First-principles data

We ran HSE06 hybrid DFT on interstitial Ru in monoclinic HfO2 (space group P21/c) (charge -1, spin 1/2, about C1 symmetry, nucleus: Hf with 7 O at 2.11 to 2.29 Å and 1 Ru at 2.72 Å, 2.72 Å from the atom with the most spin) (remark: hardly checked against measurements for such a metal; this charge is never the stable one; the isotropic part lacks core polarization) and found that its ¹⁷⁷Hf Fermi contact hyperfine interaction is -6.95 MHz and its b(¹⁷⁷Hf) in A∥ = a + 2b is -0.49 MHz.